1. tetragonal In4Pd2Rh (I4/mmm), neutral In-on-Rh antisite defect (In_Rh), 28-atom cell, from the pure elements: r2SCAN formation energy E_f 2.15 eV
2. tetragonal Fe2BaSi2 (101) (I4/mmm), 11.4 Å film: BEEF-vdW net magnetization 0.65 μB/atom
3. tetragonal ordered Ta1.5Nb0.5VC3 (P4mm), neutral vanadium vacancy (Vac_V) (site 2 of 2), 48-atom cell, from the pure elements: r2SCAN+SOC formation energy E_f 4.05 eV
4. trigonal La2BaSe3 (P-3m1): PBEsol formation enthalpy -2.03 eV per atom